Q: What does ωB97X-D3(BJ) give for the gas-phase reaction Hf(MeCp)2(CH3)2 + HOSiH2OSiH2OH → Hf(OSiH2OSiH2OH)(MeCp)(CH3)2 + MeCpH (path: direct proton transfer from the second OH; second reactant: a molecular model of a pair of neighbouring silanols; surface modeled: silica; MeCpH: 1-methylcyclopentadiene)?
A: The transition-state entropy at 298 K and 1 bar (relative to the separated reactants, singlet path, step 1 of 2) is -227.6 J/(mol K) and the zero-point contribution to the transition-state enthalpy (relative to the separated reactants, singlet path, step 1 of 2) is -5.3 kJ/mol.

Q: What does ωB97X-D3(BJ) give for the gas-phase ligand exchange MoO2F2 + AlH3 → MoH(O)2F + AlH2F?
A: The transition-state entropy at 298 K and 1 bar (relative to the separated reactants, singlet path, step 2 of 2) is -145.0 J/(mol K) and the zero-point contribution to the transition-state enthalpy (relative to the separated reactants, singlet path, step 2 of 2) is 10.2 kJ/mol.

Task: estimate the ωB97X-D3(BJ) (ωB97X-V for some structures) result for the gas-phase oxidative addition Ru(PhEt) + H2 → RuH2(PhEt) (PhEt: ethylbenzene).
Answer: transition-state entropy at 298 K and 1 bar (relative to the separated reactants, triplet path, step 2 of 2) -104.0 J/(mol K) and zero-point contribution to the transition-state enthalpy (relative to the separated reactants, triplet path, step 2 of 2) 7.7 kJ/mol

Task: estimate the ωB97X-D3(BJ) result for the gas-phase formation of Ti(C$_2$H$_5$)Cl$_3$ and Al(C$_2$H$_5$)$_2$Cl from TiCl$_4$ and Al(C$_2$H$_5$)$_3$ via ligand exchange.
Answer: transition-state entropy at 298 K and 1 bar (relative to the separated reactants, singlet path, step 2 of 2) -181.2 J/(mol K) and zero-point contribution to the transition-state enthalpy (relative to the separated reactants, singlet path, step 2 of 2) 5.5 kJ/mol

Q: What does ωB97X-D3(BJ) give for the gas-phase ligand exchange Ru(Me-amd)2(CO)2 + BH3 → RuH(Me-amd)(CO)2 + BH2N(C(CH3)(NCH3))(CH3) (Me-amd: N,N'-dimethylacetamidinate)?
A: The transition-state entropy at 298 K and 1 bar (relative to the separated reactants, singlet path, step 2 of 2) is -187.3 J/(mol K) and the zero-point contribution to the transition-state enthalpy (relative to the separated reactants, singlet path, step 2 of 2) is 16.8 kJ/mol.

Q: What does ωB97X-D3(BJ) give for the gas-phase conversion of RhF$_6$ to RhF$_5$I via protonolysis by HI with release of HF?
A: The transition-state entropy at 298 K and 1 bar (relative to the separated reactants, quartet path, step 2 of 2) is -106.2 J/(mol K) and the zero-point contribution to the transition-state enthalpy (relative to the separated reactants, quartet path, step 2 of 2) is 10.2 kJ/mol.

Task: estimate the ωB97X-D3(BJ) result for the gas-phase oxidative addition IrCp(CO) + SiH4 → IrH(SiH3)Cp(CO).
Answer: transition-state entropy at 298 K and 1 bar (relative to the separated reactants, triplet path) -129.9 J/(mol K) and zero-point contribution to the transition-state enthalpy (relative to the separated reactants, triplet path) -4.3 kJ/mol

Task: estimate the ωB97X-D3(BJ) result for the homogeneous gas reaction MoOF$_4$ + BH$_3$ → MoH(BH$_2$O)F$_4$ (addition route).
Answer: transition-state entropy at 298 K and 1 bar (relative to the separated reactants, singlet path, step 2 of 2) -131.9 J/(mol K) and zero-point contribution to the transition-state enthalpy (relative to the separated reactants, singlet path, step 2 of 2) 10.7 kJ/mol

Q: What does ωB97X-D3(BJ) give for the gas-phase oxidative addition Rh(MeCp) + Si2H6 → Rh(MeCp)(SiH3)2?
A: The transition-state entropy at 298 K and 1 bar (relative to the separated reactants, triplet path, step 2 of 2) is -167.8 J/(mol K) and the zero-point contribution to the transition-state enthalpy (relative to the separated reactants, triplet path, step 2 of 2) is 2.6 kJ/mol.

Task: estimate the ωB97X-D3(BJ) result for the gas-phase silylation RhCp(CO)2 + SiH4 → Rh(SiH3)(CO)2 + CpH.
Answer: transition-state entropy at 298 K and 1 bar (relative to the separated reactants, singlet path, step 1 of 2) -137.9 J/(mol K) and zero-point contribution to the transition-state enthalpy (relative to the separated reactants, singlet path, step 1 of 2) 0.5 kJ/mol

Q: What does ωB97X-D3(BJ) give for the gas-phase formation of RhH(CO)$_2$ and AlH$_2$(CH$_2$CHCH$_2$) from Rh(CH$_2$CHCH$_2$)(CO)$_2$ and AlH$_3$ via ligand exchange?
A: The transition-state entropy at 298 K and 1 bar (relative to the separated reactants, singlet path, step 1 of 2) is -161.0 J/(mol K) and the zero-point contribution to the transition-state enthalpy (relative to the separated reactants, singlet path, step 1 of 2) is 10.8 kJ/mol.

Task: estimate the ωB97X-D3(BJ) result for the gas-phase formation of Ir(C$_2$H$_5$)F$_5$ and Al(C$_2$H$_5$)$_2$F from IrF$_6$ and Al(C$_2$H$_5$)$_3$ via ligand exchange.
Answer: transition-state entropy at 298 K and 1 bar (relative to the separated reactants, quartet path, step 2 of 2) -155.8 J/(mol K) and zero-point contribution to the transition-state enthalpy (relative to the separated reactants, quartet path, step 2 of 2) -0.6 kJ/mol

Q: What does ωB97X-D3(BJ) give for the silylation channel of the gas-phase Ir(CH$_2$CHCH$_2$)(CO)$_3$ + SiH$_4$ reaction leading to Ir(SiH$_3$)(CO)$_3$ + CH$_3$CHCH$_2$?
A: The transition-state entropy at 298 K and 1 bar (relative to the separated reactants, singlet path, step 2 of 2) is -135.4 J/(mol K) and the zero-point contribution to the transition-state enthalpy (relative to the separated reactants, singlet path, step 2 of 2) is 3.2 kJ/mol.

Q: What does ωB97X-D3(BJ) give for gas-phase ligand exchange between RhCl(PF₃)₂ and Al(CH₃)₃ to form Rh(CH₃)(PF₃)₂ and Al(CH₃)₂Cl?
A: The transition-state entropy at 298 K and 1 bar (relative to the separated reactants, singlet path, step 1 of 2) is -210.2 J/(mol K) and the zero-point contribution to the transition-state enthalpy (relative to the separated reactants, singlet path, step 1 of 2) is 8.3 kJ/mol.

Task: estimate the ωB97X-D3(BJ) result for the gas-phase oxidative addition Ir(MeCp) + CH4 → IrH(MeCp)(CH3).
Answer: transition-state entropy at 298 K and 1 bar (relative to the separated reactants, singlet path, step 2 of 2) -146.1 J/(mol K) and zero-point contribution to the transition-state enthalpy (relative to the separated reactants, singlet path, step 2 of 2) -0.8 kJ/mol

Task: estimate the ωB97X-D3(BJ) result for the gas-phase formation of BHBr$_2$ and BH$_2$Br from BBr$_3$ and BH$_3$ via ligand exchange.
Answer: transition-state entropy at 298 K and 1 bar (relative to the separated reactants, singlet path, step 1 of 2) -129.7 J/(mol K) and zero-point contribution to the transition-state enthalpy (relative to the separated reactants, singlet path, step 1 of 2) 8.4 kJ/mol